Computed values

When the initial uptake of tricarbonyl(trimethylenemethane)ruthenium after the inhibitor bis(dimethylamino)dimethylsilane (100 Pa; a full layer wherever it stays) on bare C54-TiSi2(001) versus methylated amorphous SiO2 (a model of SiOCH), with 2.8 Si-CH3 and 1.4 OH per nm² (at 10 Pa precursor) is calculated with transition-state theory on optB88-vdW//r²SCAN+rVV10 (no better than guessing on published processes) (remark: r2SCAN+rVV10 missed its lab check on sticking probabilities; first steps on ideal surfaces, not a film's selectivity; one patch of a glass that a learned potential made; the limits are for a further step that takes 1 s or no time; the slab has a lower form; the slab may have a lower form; this approach missed its lab check on selectivity; uptake on SiOCH may be too high; uptake on TiSi2(001) may be too high), the lower limit of log10(uptake rate on TiSi<sub>2</sub>(001) / uptake rate on SiOCH) at 150 °C is -18.1, the lower limit of log10(uptake rate on TiSi<sub>2</sub>(001) / uptake rate on SiOCH) at 250 °C is 14.8, the lower limit of log10(uptake rate on TiSi<sub>2</sub>(001) / uptake rate on SiOCH) at 350 °C is 13.1, the upper limit of the base-10 logarithm of the uptake rate on TiSi<sub>2</sub>(001) relative to SiOCH at 150 °C is -15.8, the upper limit of the base-10 logarithm of the uptake rate on TiSi<sub>2</sub>(001) relative to SiOCH at 250 °C is 16.7 and the upper limit of the base-10 logarithm of the uptake rate on TiSi<sub>2</sub>(001) relative to SiOCH at 350 °C is 14.7.